Calculated properties

At the DFT (PBEsol) level, Sn3Mg2S4Se [#44] shows a ΔHf of -0.79 eV per atom.
According to DFT (PBEsol), WTaN2 [#8] has a ΔHf of -0.52 eV per atom.